Calculated properties

Crystal	Space group	Functional	C44 [GPa]	Poisson's ratio νH in the Hill approximation	Speed of sound (longitudinal, polycrystalline) [km/s]	Polycrystalline transverse sound velocity [km/s]	Debye temperature from elastic constants [K]
YAl3O6	R3	SevenNet-l3i5+D3(BJ) (machine-learned potential)	95.16	0.276	8.412	4.681	727.9